Computed values

compound & case & method & remark & result \\
\hline
V_O defect in the interface region of a-Al$_{2}$O$_{3}$ on a-InGaZn$_{4}$O$_{7}$ & 5.1 Å into the amorphous Al2O3 from interface 2, at a site bonded to 3 Al & DFT (r2SCAN) & one site in one model; one charge is only metastable; a lower structure may be missing; the same calculation in HSE06 missed its lab check & transition level above valence band of amorphous InGaZn4O7 (+2/+1) 3.48 eV; transition level above valence band of amorphous InGaZn4O7 (+2/0) 3.06 eV \\
interstitial H atom in the vicinity of the a-HfO$_{2}$/a-InGaZn$_{4}$O$_{7}$ interface & 1.8 Å into the amorphous HfO2 from interface 1, bonded to 1 O at charge +1, bonded to 1 Ga + 1 Zn at charge -1 & TASK & one site in one model; one charge is only metastable; its depth differs with its charge; the same calculation in HSE06 missed its lab check & transition level above valence band of amorphous InGaZn4O7 (+1/-1) 2.43 eV \\